Task: estimate the BEEF-vdW result for TiTaPtS6 (space group #1) (remark: doubtful: the cells may differ in a second way, such as a distortion that only some of them made, so their differences needn't come from the stated change).
Answer: density of electronic states g(E) within roughly 0.4 eV on either side of the Fermi level 0.442 states/eV per atom

Q: What does HSE06 hybrid DFT give for HfTiZr2O2 (space group Pm)?
A: The density of electronic states g(E) within roughly 0.4 eV on either side of the Fermi level is 0.246 states/eV per atom, the isotropic shear modulus μ (Hill approximation) is 113.3 GPa, the modulus of elasticity (Hill average) is 282.0 GPa, the mixing energy relative to HfZrO and TiZrO in the P3m1 structure is 8.762 meV atom⁻¹, the Poisson's ratio (Voigt–Reuss–Hill average) is 0.244 and the polycrystalline P-wave velocity is 6.369 km s⁻¹.

Task: estimate the DFT (PBEsol) result for the point defect Y_Ba in Ba2Pt4Ga3Sb (space group #21) (1 out of 6).
Answer: density of electronic states g(E) within roughly 0.4 eV on either side of the Fermi level 0.431 states/eV per atom

Task: estimate the rev-vdW-DF2 result for HfPt3Se6Te2 (space group P3m1).
Answer: density of electronic states g(E) within roughly 0.4 eV on either side of the Fermi level 0.282 states/eV per atom

Task: estimate the r2SCAN+rVV10 result for La2PdAs2 (space group #194).
Answer: density of electronic states g(E) within roughly 0.4 eV on either side of the Fermi level 0.217 states/eV per atom

Task: estimate the r2SCAN meta-GGA result for Mo2Ru4CuAl (space group #166).
Answer: density of electronic states g(E) within roughly 0.4 eV on either side of the Fermi level 0.357 states/eV per atom

Task: estimate the HSE06 hybrid DFT result for the point defect Sc_Ta in ordered Hf0.5Ti0.5TaGe (space group #107) (1 out of 10).
Answer: density of electronic states g(E) within roughly 0.4 eV on either side of the Fermi level 0.421 states/eV per atom

Q: What does r2SCAN+rVV10 give for manganese aluminum (space group #221)?
A: The density of electronic states g(E) within roughly 0.4 eV on either side of the Fermi level is 0.512 states/eV per atom, the spin polarization ratio near the Fermi energy is -37.62 % and the highest spin magnetic moment among all atomic sites is 3.349 μB.
In the lab, MnAl (τ, P4/mmm) shows an ordered moment of 1.94 μB (for Mn).

Task: estimate the HSE06 hybrid DFT result for Mg3RhCu2 (space group P-3m1).
Answer: density of electronic states g(E) within roughly 0.4 eV on either side of the Fermi level 0.337 states/eV per atom

Q: What does OFR2 give for D019 Ti3In (space group #194)?
A: The density of electronic states g(E) within roughly 0.4 eV on either side of the Fermi level is 1.189 states/eV per atom.

Task: estimate the HSE06 hybrid DFT result for the point defect Si_Al (site 2 of 2) in NbPt12Al3 (space group #123) (1 out of 6).
Answer: density of electronic states g(E) within roughly 0.4 eV on either side of the Fermi level 0.330 states/eV per atom

Task: estimate the r2SCAN meta-GGA result for Ca2Ni3CuGa4 (space group #115).
Answer: density of electronic states g(E) within roughly 0.4 eV on either side of the Fermi level 0.532 states/eV per atom

Task: estimate the r2SCAN meta-GGA result for the point defect Sr_Ba in BaMg2AgGa (space group #107) (1 out of 5).
Answer: density of electronic states g(E) within roughly 0.4 eV on either side of the Fermi level 0.602 states/eV per atom

Task: estimate the DFT (PBEsol) result for rubidium copper trifluoride (space group #65).
Answer: density of electronic states g(E) within roughly 0.4 eV on either side of the Fermi level 0.297 states/eV per atom

Task: estimate the r2SCAN meta-GGA result for the point defect Mg_Y[0] in MgY2Cu2 (space group #127) (30-atom supercell).
Answer: density of electronic states g(E) within roughly 0.4 eV on either side of the Fermi level 0.790 states/eV per atom

Q: What does HISS give for TiCo4Ge6 (space group #121)?
A: The density of electronic states g(E) within roughly 0.4 eV on either side of the Fermi level is 0.318 states/eV per atom.